When Ga substituting for Zn (next to 4 S) in Cd4Zn2S5Te [P3m1] (1 in 6) is calculated with r²SCAN, the a-axis length is 4.154 Å, the unit-cell edge length c is 20.18 Å, the ⟨d_NN⟩ (dopant site, 4-fold coordination) is 2.474 Å and the change in average atomic volume is 1.019 %.

We ran r2SCAN+rVV10 on TiMoSeTe3 [C2/m] and found that its a-axis length is 26.82 Å, its b is 3.560 Å, its unit-cell edge length c is 6.249 Å, its crystallographic density D_x is 6.761 g/cm^3, its mean NN distance is 2.631 Å and its angle between the a and c axes of the conventional cell is 94.30 °.

When orthorhombic CoSiZr [#62] is calculated with r²SCAN, the a-axis length is 6.454 Å, the b is 3.846 Å and the unit-cell edge length c is 7.074 Å.

When Na2Ga2O2SSe [Pm] is calculated with r²SCAN, the a-axis length is 5.647 Å, the b is 3.734 Å and the unit-cell edge length c is 7.252 Å.